First-principles data

Rh3Nb on an amorphous SiO2 substrate
functional: r2SCAN with HSE06 band edges
remark: a learned potential made the glass; doubtful
p-type barrier height: 4.92 eV

film of Fe4N(111) on Pt(111)
functional: r2SCAN+rVV10
interfacial work of separation: 5.31 J/m2
closest atomic contact across the interface: 2.57 angstrom
contact potential across the interface: -1.31 eV